First-principles data

Ti2InS (space group R-3m, No. 166) was studied in MS0, where its density of states within about 0.4 eV of the Fermi level equals 0.807 states/eV per atom.
Within r2SCAN, the Fe_Mn defect (14-fold site) in Mn4Co5Ni (space group P4/mmm, No. 123) (doped with 25% iron) is found to have a density of states within about 0.4 eV of the Fermi level of 0.728 states/eV per atom, a spin polarisation near the Fermi level of 3.73 %, a net spin moment of the cell of 20.55 μB and a largest spin moment on one atom of 3.312 μB.
HfTiCu2Ge4 (space group P4mm, No. 99) was studied in MVS, where its density of states within about 0.4 eV of the Fermi level equals 0.383 states/eV per atom.
The W_Ta defect in Ta3Sn (space group Pm-3n, No. 223) (substituted fraction x = 1/24) was studied in r2SCAN, where its density of states within about 0.4 eV of the Fermi level equals 0.894 states/eV per atom.
The O_i[0] defect in Sr5Ca2 (space group C2/m, No. 12) (supercell size: 28 atoms) was studied in HSE06, where its density of states within about 0.4 eV of the Fermi level equals 0.960 states/eV per atom.
Sr7In3O2 (space group P2/m, No. 10) was studied in HSE06, where its density of states within about 0.4 eV of the Fermi level equals 0.333 states/eV per atom.
Within LDA, the Ge_Sn[0] defect (site 1 of 6) in Sn3Ge3Si (space group P1, No. 1) (supercell size: 42 atoms) (remark: doubtful) is found to have a density of states within about 0.4 eV of the Fermi level of 0.098 states/eV per atom.
Within AM05, the Vac_Y[0] defect in CaYNi2As2 (space group P6_3/mmc, No. 194) (supercell size: 36 atoms) is found to have a density of states within about 0.4 eV of the Fermi level of 0.649 states/eV per atom.
The Vac_Hf[0] defect in Hf2NbAl (space group P4/mmm, No. 123) (supercell size: 32 atoms) was studied in HSE06, where its density of states within about 0.4 eV of the Fermi level equals 0.786 states/eV per atom.
Within r2SCAN, the Sn_Sb defect in Y4SbAsSe2 (space group P2/m, No. 10) (substituted fraction x = 1/4) is found to have a density of states within about 0.4 eV of the Fermi level of 0.330 states/eV per atom.
The Vac_Mg[0] defect in MgTiPt6 (space group P4/mmm, No. 123) (supercell size: 32 atoms) was studied in OFR2, where its density of states within about 0.4 eV of the Fermi level equals 0.685 states/eV per atom.
The Pd_Sn[0] defect (5-fold site) in Ba2ScPd4Sn3 (space group P-4m2, No. 115) (supercell size: 30 atoms) was studied in GAM, where its density of states within about 0.4 eV of the Fermi level equals 0.669 states/eV per atom.
Within HSE06, the N_i[0] defect in VIr7 (space group Fm-3m, No. 225) (supercell size: 32 atoms) is found to have a density of states within about 0.4 eV of the Fermi level of 0.573 states/eV per atom.
The Hf_Y defect (site 2 of 2) in Y3GeTe2 (space group C2/m, No. 12) (substituted fraction x = 1/18) was studied in optPBE-vdW, where its density of states within about 0.4 eV of the Fermi level equals 0.366 states/eV per atom.
The In_Cu defect (site 2 of 2) in famatinite (Cu3SbS4) (substituted fraction x = 1/12) was studied in PBEsol, where its density of states within about 0.4 eV of the Fermi level equals 0.375 states/eV per atom.
Within r2SCAN, a neutral Rh vacancy (site 2 of 3) in Rh3NiAl6 (space group P3m1) (30-atom cell) is found to have a density of states within about 0.4 eV of the Fermi level of 0.429 states/eV per atom.
A neutral W-on-Ta antisite in TaW4 (space group I4/m) (25-atom cell) was studied in HSE06, where its density of states within about 0.4 eV of the Fermi level equals 0.285 states/eV per atom.
A neutral Ca vacancy (10-fold site) in Ca5Ag (space group C2/m) (36-atom cell) was studied in HSE12s, where its density of states within about 0.4 eV of the Fermi level equals 0.850 states/eV per atom.
Ca substituting for Sr in Sr2HfAlO6 (space group Fm-3m) (1 in 8) was studied in HSEsol, where its density of states within about 0.4 eV of the Fermi level equals 0.360 states/eV per atom.
Within HSE06, the Ge_Al defect (site 2 of 2) in Ti12NiAl3 (space group P4/mmm, No. 123) (substituted fraction x = 1/6) is found to have a density of states within about 0.4 eV of the Fermi level of 0.833 states/eV per atom.
Within PBEsol, Np2Se5 (space group P4_2/nmc, No. 137) is found to have a density of states within about 0.4 eV of the Fermi level of 1.780 states/eV per atom and a spin polarisation near the Fermi level of 91.84 %.
Within BEEF-vdW, the Sb_As defect (site 1 of 2) in ordered NbAs0.25P0.75 (space group Cm, No. 8) (substituted fraction x = 1/4) (remark: doubtful: the average over energy may be far from the value at the Fermi level itself, and can even change the other way) is found to have a density of states within about 0.4 eV of the Fermi level of 0.311 states/eV per atom.
Ti2W10AlCu3 (space group Fmm2, No. 42) was studied in PBEsol, where its density of states within about 0.4 eV of the Fermi level equals 0.955 states/eV per atom, its shear modulus (Hill average) equals 98.87 GPa, its Young's modulus (Hill average) equals 261.9 GPa, its highest zone-centre vibration of the computed cell equals 362.4 cm⁻¹, its energy of mixing from TiW5Al2 and TiW5Cu2 in the P-4m2 structure equals 12.24 meV/atom and its Poisson's ratio (Hill average) equals 0.325.
Within HSE06, the Hf_Ti[0] defect (3-fold site) in ordered Hf0.5Ti1.5C (space group P6_3/mmc, No. 194) (supercell size: 48 atoms) is found to have a density of states within about 0.4 eV of the Fermi level of 0.404 states/eV per atom.
A neutral S vacancy (site 6 of 7) in TaW3S7Se (space group Pm) (24-atom cell) was studied in rVV10, where its density of states within about 0.4 eV of the Fermi level equals 0.343 states/eV per atom.
Within HSE06, the Lu_Y defect in YCu3Al2 (space group Cmmm, No. 65) (substituted fraction x = 1/6) is found to have a density of states within about 0.4 eV of the Fermi level of 0.325 states/eV per atom.
Within r2SCAN, YAg5 (space group F-43m) is found to have a density of states within about 0.4 eV of the Fermi level of 0.479 states/eV per atom.
Within r2SCAN+D4+SOC, the Vac_Ga[0] defect in AgGa2Al5 (space group C2/m, No. 12) (supercell size: 32 atoms) is found to have a density of states within about 0.4 eV of the Fermi level of 0.344 states/eV per atom.
Within rev-vdW-DF2, rock-salt ZrC (space group Fm-3m) is found to have a density of states within about 0.4 eV of the Fermi level of 0.159 states/eV per atom.
Within PBEsol, Ta7Nb7V7C13P (space group R3, No. 146) is found to have a density of states within about 0.4 eV of the Fermi level of 0.472 states/eV per atom.
Within SCAN+rVV10, LaScRhSi2 (space group I-4m2, No. 119) is found to have a density of states within about 0.4 eV of the Fermi level of 0.407 states/eV per atom.
Sc3RuGa2Zn3 (space group P-62m, No. 189) was studied in SG4, where its density of states within about 0.4 eV of the Fermi level equals 0.781 states/eV per atom.